HSE06-D3(BJ)//r2SCAN+rVV10 predicts that the reaction N-SiH2Cl* + N2H4 → N-SiH2(NHNH2)* + HCl (co-reactant's ligand exchange; following N-H* + SiH2Cl2 → N-SiH2Cl* + HCl; the grafted Si is bonded to one NH of the surface) on β-Si3N4 (0001) surface with NH2 and NH densities of 6.0 and 6.0 nm⁻², respectively (1.50 nm² cell) (remark: not checked against measurements) has an E_ads before reaction (negative = bound) of -0.40 eV. RPBE//r2SCAN+rVV10 predicts that the reaction O-HfCl3* + N2H4 → O-HfCl2(NHNH2)* + HCl (co-reactant's ligand exchange; following O-H* + HfCl4 → O-HfCl3* + HCl; the grafted Hf is bonded to one O and one OH of the surface) on hydroxylated α-cristobalite SiO2(101) with 4.9 single silanols per nm² (1.63 nm² cell) (remark: not checked against measurements) has an E_ads before reaction (negative = bound) of -0.70 eV, a reaction energy from separated reactants to separated products of 0.42 eV, an energy of reaction from isolated reactants to isolated products, at the best site identified of 0.54 eV, a ΔE_rxn from the separated reactants to the adsorbed products, prior to desorption of 0.42 eV and a desorption energy of the gaseous product of 0.00 eV. RPBE//r2SCAN+rVV10 gives the reaction SiH3CH3(g) → SiH2CH3* + H* (dissociative adsorption) at the two atoms of one dimer (bare Ge and bare Ge) on bare Ge(001)-(2×1) surface, biaxial strain −3.0% (2.41 nm² cell) (remark: not checked against measurements) an E_ads before reaction (negative = bound) of 0.20 eV and a reaction energy from separated reactants to product of -0.73 eV. r2SCAN+rVV10 predicts that the etch step (*Ge)(*GeCl)(*Si)SiCl + Cl2(g) → (*GeCl)(*Si)SiCl2 + *GeCl (Cl2 breaking the Si-Ge back bond) on Si0.5Ge0.5(100)-(2×1), with one Cl on each dimer atom (1.22 nm² cell) (remark: not checked against measurements; one random arrangement of the alloy) has an E_ads before reaction (negative = bound) of -0.21 eV and a reaction energy relative to the separated reactants of -1.56 eV. r2SCAN+rVV10 gives the etch step (*Si)2(*SiH)SiH + H2O(g) → (*Si)2SiH(OH) + *SiH2 (H2O breaking the Si-Si dimer bond) on Si(100)(2×1)-H, one H atop each dimer atom (1.18 nm² cell) (remark: not checked against measurements) an E_ads before reaction (negative = bound) of -0.25 eV, a reaction energy relative to the separated reactants of -0.78 eV and a minimum ΔE_rxn over the sites sampled (separated reactants → product) of -0.84 eV. HSE06-D3(BJ)//r2SCAN+rVV10 predicts that the etch step COF2(g) → COF (on 1 Hf and 1 O) + F (on 2 Hf) (COF2 breaking its C-F bond) on bare (001) surface of monoclinic HfO2 (1.06 nm² cell) (remark: not checked against measurements; the surface is metastable, as it has a lower form) has an E_ads before reaction (negative = bound) of -0.77 eV and a reaction energy relative to the separated reactants of -3.52 eV.